Simulation summary

- SrZnCr2O8 (11-212) surface [R-3], terminated by 2 O (out of SrZnCr2O8), with SrZnCr2O6 (out of SrZnCr2O8) and SrZnCr2O8 beneath: r²SCAN E − E_VBM of occupied surface states 0.33 eV, average surface stress (fxx + fyy)/2 (positive in tension) 0.7 N/m